Ta→Rh substitution (Ta in place of Rh) at the Σ3 (111)[1-10] symmetric tilt GB in CsCl-structure RhAl, most stable solute configuration, Γ = 1/0.61 atoms/nm² by r2SCAN → closest Ta-Al separation at the solute atom 2.76 Å, closest Ta-Rh separation at the solute atom 3.11 Å, local magnetic moment of the Ta solute from Hirshfeld analysis 0.00 Bohr magnetons, Voronoi volume of the Ta solute 17.0 Å³